DFT results

hydroxylated m-HfO$_2$(-111) with terminal and bridging OH coverages of 2.3 and 2.3 nm⁻², surface Hf atom (bonded to 6 O, and to O of the adsorbate; 1.6 Å below the adsorbate-free surface's top heavy atom) beside the adsorbed product of the step O-H* + Ir(acac)3 → O-Ir(acac)2* + Hacac, coverage 0.76 × 10¹⁴ cm⁻² by HSE06 ΔSCF on r²SCAN+rVV10 geometries (remark: its lab check passed, but had no case like this; its calibration, in a metal, may not carry over; the product may have lower forms; less sure for a transition metal in a compound) => E$_B$(Hf 4f7/2) (adsorbate-free surface E$_{vac}$ = 0, calibrated to one experimental line) 21.49 eV